Cd3CaCs4Cl12 (space group Im-3m, no. 229); r2SCAN+rVV10; energy offset between the first and second valence bands 0.20 eV
Pb2Rb2S3 (space group C2/c, no. 15); r2SCAN+rVV10; energy offset between the first and second valence bands 0.28 eV
CuKS (space group Pnma, no. 62); r2SCAN+rVV10; energy offset between the first and second valence bands 0.00 eV
C5H7N3OS2 (space group P-1, no. 2); r2SCAN+rVV10; energy offset between the first and second valence bands 0.25 eV
CdPbOS (space group P6_3mc, no. 186); r2SCAN; energy offset between the first and second valence bands 0.00 eV
Bi2ScRb3 (space group Ibam, no. 72); r2SCAN+rVV10; energy offset between the first and second valence bands 0.52 eV
ThSF2 (space group Pmmn); r2SCAN; energy offset between the first and second valence bands 0.28 eV
ZnN3H8Br (space group P2_1/c, no. 14); r2SCAN+rVV10; energy offset between the first and second valence bands 0.00 eV
CuAg3Se2 (space group Ibam, no. 72); r2SCAN; energy offset between the first and second valence bands 0.37 eV
TmTl2KF6 (space group P2_1/c, no. 14); r2SCAN; energy offset between the first and second valence bands 0.00 eV
ScVO8Se2 (space group P2_1/c, no. 14); r2SCAN; energy offset between the first and second valence bands 0.00 eV
ScLuCCl2 (space group P3m1, no. 156); r2SCAN+rVV10; energy offset between the first and second valence bands 0.00 eV
TlRbGeS3 (space group C2/m, no. 12); r2SCAN+rVV10; energy offset between the first and second valence bands 0.18 eV
Tl3PrSm2Se6 (space group C2/m); r2SCAN+rVV10; energy offset between the first and second valence bands 1.03 eV
AgNaAs2O6 (space group C2/c, no. 15); r2SCAN; energy offset between the first and second valence bands 0.00 eV
CsH2Br3 (space group C2/c, no. 15); r2SCAN+rVV10; energy offset between the first and second valence bands 0.08 eV
TiCu2K2Te4 (space group C222, no. 21); r2SCAN+rVV10; energy offset between the first and second valence bands 0.64 eV
CuLi3At4 (space group I-42m, no. 121); r2SCAN+rVV10; energy offset between the first and second valence bands 0.00 eV
CdS (space group P4_2/mnm, no. 136); r2SCAN+rVV10; energy offset between the first and second valence bands 0.00 eV
Ti2AlCa3Si3O14F (space group P-1, no. 2); r2SCAN; energy offset between the first and second valence bands 0.01 eV
LaPbLiSe3 (space group P2_1/m, no. 11); r2SCAN+rVV10; energy offset between the first and second valence bands 0.22 eV
AgInMo2O8 (space group P-3m1); r2SCAN; energy offset between the first and second valence bands 0.00 eV
C30H28B2N2O4 (space group P-1); r2SCAN+rVV10; energy offset between the first and second valence bands 0.02 eV
NbRb3S4 (space group Pnma, no. 62); r2SCAN+rVV10; energy offset between the first and second valence bands 0.00 eV